First-principles data

NbMn2 [I4/mmm], (107) surface by r2SCAN+rVV10 → surface energy 2.44 J/m2
Mn2FeRu (110) surface [I4/mmm] by r²SCAN → surface energy 2.32 J/m2
TeO2 [I-42d], (101) surface by r2SCAN+D4 → surface energy 0.41 J/m2
Na4CdO3 (100) surface [P-1] by r2SCAN+rVV10 → surface energy 0.65 J/m2
KNaHgGe (10-1) surface [P2_1/m] by r2SCAN+rVV10 → surface energy 0.38 J/m2
silver indium sulfide (10-17) surface [R-3m] by r²SCAN (remark: perhaps lowered by a distortion) → surface energy 0.41 J/m2
ScTi4Mn2 (001) surface [I4/mmm] by r²SCAN → surface energy 1.88 J/m2
CdZnGe2As4 (102) surface [I-4] by r²SCAN → surface energy 0.65 J/m2